Calculated properties

Task: estimate the DFT (LDA) result for InAlSeTe2 (R3m).
Answer: formation energy -0.39 eV per atom

Q: What does SCAN give for Co3PtGeSi3 (R3) (remark: doubtful: it includes the strain energy of another functional's geometry)?
A: The formation energy is -0.39 eV per atom.